crystal  space group  functional  remark  calculated bandgap [eV]
orthorhombic C2H6Br3InSe  Pnma  r2SCAN+rVV10  -  3.6
Pm3AgO6  P-1  HSE06  4f levels left out  2.5
Li5ScSn6  P2/m  r2SCAN  -  0.0
orthorhombic LaIrGe2  Cmcm  r2SCAN  -  0.0